Calculated properties

4H-SiC (space group P63mc), Zn on Si's site, 4H polytype, charge +1, spin 3/2, on the hexagonal site of Si, about C3v symmetry, nucleus: C with 4 Si at 1.88 to 1.89 Å, 2.95 Å from the atom with the most spin, mean of 6 alike by r²SCAN on HSE06 geometries (remark: in a test radical the isotropic part was over 25% off the all-electron value) → A<sub>iso</sub>(¹³C) 4.43 MHz, dipolar ¹³C hyperfine coupling constant T (A∥ = a<sub>iso</sub> + 2T) 2.21 MHz